Computed values

* Ta₃TiP₄ (space group C2): SOGGA (remark: doubtful: it includes the strain energy of another functional's geometry) E_mix (ref. TiP and TaP, both I41md) -0.132 meV atom⁻¹